Calculated properties

Compound & Space group & expt. & Functional & Theoretical band gap [eV] \\
\hline
AlSbO$_4$ (aluminium antimonate) & Cmmm & - & HSE06 & 3.47 \\
K$_2$PdO$_2$ & Immm & - & HSE06 & 3.31 \\
ordered Sc$_{0.5}$Al$_{0.5}$N & P6$_3$mc & - & HSE06 & 4.19 \\
ilmenite magnesium metastannate & - & MgSnO3 (phase not stated): optical gap = 3.38 eV (film, direct allowed, spray-deposited from 1:1 Mg:Sn solution, annealed at 500 C, Tauc plot) & HSE06 & 4.51 \\
Au2Re3Se6 & C2/c & - & HSE06 & 1.19 \\
beta-SrBr2 & Fm-3m & - & HSE06 & 5.39 \\
LaAlN2 & I-42d & - & HSE06 & 3.23 \\
Mg$_2$Ni$_2$Al & I4/mmm & - & r2SCAN & 0.00 \\
Li$_7$AlTa$_2$O$_{10}$ & C2 & - & GW (G₀W₀@r2SCAN) & 6.26 \\
AlSiS$_3$ & R$\bar{3}$ & - & DD-r2SCANH & 3.94 \\
YWO4Cl & C2/m & - & HSE06 & 4.53 \\
PbZn$_4$Sn$_3$O$_{12}$ & P1 & - & HSE06 & 2.45 \\
BaZnBr$_4$ & Pnna & - & r2SCAN+rVV10 & 4.39 \\
CsAs$_4$O$_6$I & P6/mmm & - & DD-RSH-CAM with spin-orbit coupling & 4.38 \\
bridgmanite (magnesium metasilicate) & - & MgSiO3 (enstatite, Pbca): band gap = 8.8 eV (300 K, normal-incidence specular reflectance) & evGW0 & 9.85 \\
CuAlSiTe$_4$ & I$\bar{4}$ & - & HSE06 & 1.60 \\